{"formula": "third transition state for Si–N bond cleavage by aqueous H3PO4 in the silicon nitride cluster model Si(NH2)2(OH)-NHSiH3", "case": "4 further explicit waters, etchant at 1 mol/L, associative path; at this point: Si-O forms", "xc": "ωB97M-V/SMD//B3LYP-D4", "Wiberg bond order (WBO) of the silicon–nitrogen bond to the leaving group": 0.72, "central Si atomic charge (IAO) [e]": 1.78, "leaving-nitrogen IAO charge [e]": -1.20, "Wiberg bond order of the Si–O bond being formed": 0.15}
{"formula": "the second intermediate in the aqueous cleavage of the Si-N bond of Si(NH2)2(OH)-NHSiH3 (a cluster model of silicon nitride) by water", "case": "4 further explicit waters, in pure water, associative path; at this point: adduct", "xc": "ωB97M-V/SMD//B3LYP-D4", "Wiberg bond order (WBO) of the silicon–nitrogen bond to the leaving group": 0.74, "central Si atomic charge (IAO) [e]": 1.77, "leaving-nitrogen IAO charge [e]": -1.19}
{"formula": "first transition state in the aqueous cleavage of the Si-N bond of Si(NH2)(OH)2-NHSiH3 (a cluster model of silicon nitride) by HO2⁻ (keeping its O-O bond)", "case": "3 further explicit waters, etchant at 1 mol/L, associative path; at this point: Si-O forms", "xc": "ωB97M-V/SMD//B3LYP-D4", "Wiberg bond order (WBO) of the silicon–nitrogen bond to the leaving group": 0.73, "central Si atomic charge (IAO) [e]": 1.81, "leaving-nitrogen IAO charge [e]": -1.19, "Wiberg bond order of the Si–O bond being formed": 0.16}
{"formula": "TS1 for H3PO4 cleavage of the Si-N bond in Si(NHSiH3)F2-NHSiH3, a Si3N4 cluster model, in the presence of H3O⁺ in water", "case": "3 further explicit waters, etchant at 1 mol/L, its parts already together, associative path; at this point: Si-O forms", "xc": "ωB97M-V/SMD//B3LYP-D4", "Wiberg bond order (WBO) of the silicon–nitrogen bond to the leaving group": 0.89, "central Si atomic charge (IAO) [e]": 1.97, "leaving-nitrogen IAO charge [e]": -1.19, "Wiberg bond order of the Si–O bond being formed": 0.10}
{"formula": "second transition state for breaking the Si-N bond between SiF3 and N(SiH3)2 by F⁻ ion in water, in a cluster model of silicon nitride", "case": "6 further explicit waters, etchant at 1 mol/L, associative path; at this point: Si-O forms", "xc": "ωB97M-V/SMD//B3LYP-D4", "Wiberg bond order (WBO) of the silicon–nitrogen bond to the leaving group": 0.70, "central Si atomic charge (IAO) [e]": 1.97, "leaving-nitrogen IAO charge [e]": -1.33, "Wiberg bond order of the Si–O bond being formed": 0.09}
{"formula": "first intermediate in the aqueous cleavage of the Si-N bond of SiF2-NH in the ring SiF2NH(SiH2NH)2 (a cluster model of silicon nitride) by water (helped by H3PO4)", "case": "3 further explicit waters, etchant at 1 mol/L, associative path; at this point: adduct", "xc": "ωB97M-V/SMD//B3LYP-D4", "Wiberg bond order (WBO) of the silicon–nitrogen bond to the leaving group": 0.73, "central Si atomic charge (IAO) [e]": 1.88, "leaving-nitrogen IAO charge [e]": -1.17, "bond order (Wiberg) of the new Si–O linkage": 0.36}
{"formula": "fourth transition state in the aqueous cleavage of the Si-N bond of Si(OSi(OH)3)(OH)2-NHSiH3 (a cluster model of nitride with silica on it) by F⁻ with NH4⁺", "case": "3 further explicit waters, etchant at 1 mol/L, its parts already together, associative path; at this point: Si-N breaks", "xc": "ωB97M-V/SMD//B3LYP-D4", "Wiberg bond order (WBO) of the silicon–nitrogen bond to the leaving group": 0.23, "central Si atomic charge (IAO) [e]": 1.88, "leaving-nitrogen IAO charge [e]": -0.96}
{"formula": "intermediate in the aqueous cleavage of the Si-N bond of Si(OSi(OH)3)(OH)2-NHSiH3 (a cluster model of nitride with silica on it) by HF with HCl", "case": "3 further explicit waters, etchant at 1 mol/L, its parts already together, associative path; at this point: adduct", "xc": "ωB97M-V/SMD//B3LYP-D4", "Wiberg bond order (WBO) of the silicon–nitrogen bond to the leaving group": 0.42, "central Si atomic charge (IAO) [e]": 1.91, "leaving-nitrogen IAO charge [e]": -0.94, "bond order (Wiberg) of the new Si–F linkage": 0.49}
{"formula": "first saddle point on the reaction path for Si–N bond breaking by water with H3PO4 assistance in the water-solvated SiCN model cluster Si(OH)3-N(CH3)SiH3", "case": "3 further explicit waters, etchant at 1 mol/L, associative path; at this point: Si-O forms", "xc": "ωB97M-V/SMD//B3LYP-D4", "Wiberg bond order (WBO) of the silicon–nitrogen bond to the leaving group": 0.51, "central Si atomic charge (IAO) [e]": 1.85, "leaving-nitrogen IAO charge [e]": -0.80, "Wiberg bond order of the Si–O bond being formed": 0.21}
{"formula": "third intermediate in the aqueous cleavage of the Si-N bond of Si(OH)2F-NHSiH3 (a cluster model of silicon nitride) by HF with H3PO4", "case": "3 further explicit waters, etchant at 1 mol/L, its parts already together, associative path; at this point: adduct", "xc": "ωB97M-V/SMD//B3LYP-D4", "Wiberg bond order (WBO) of the silicon–nitrogen bond to the leaving group": 0.43, "central Si atomic charge (IAO) [e]": 1.96, "leaving-nitrogen IAO charge [e]": -0.94}
{"formula": "aqueous first transition state for Si-N bond cleavage of Si(OH)2F-NHSiH3, a Si3N4 cluster, by HF plus HCl", "case": "3 further explicit waters, etchant at 1 mol/L, its parts already together, associative path; at this point: Si-F forms", "xc": "ωB97M-V/SMD//B3LYP-D4", "Wiberg bond order (WBO) of the silicon–nitrogen bond to the leaving group": 0.56, "central Si atomic charge (IAO) [e]": 1.96, "leaving-nitrogen IAO charge [e]": -0.97, "Wiberg bond order of the Si–F bond being formed": 0.15}
{"formula": "the fourth transition state in the aqueous cleavage of the Si-N bond of SiF3-N(CH3)SiH3 (a cluster model of SiCN) by OH⁻", "case": "3 further explicit waters, etchant at 1 mol/L, associative path; at this point: Si-N breaks", "xc": "ωB97M-V/SMD//B3LYP-D4", "Wiberg bond order (WBO) of the silicon–nitrogen bond to the leaving group": 0.26, "central Si atomic charge (IAO) [e]": 1.97, "leaving-nitrogen IAO charge [e]": -0.81}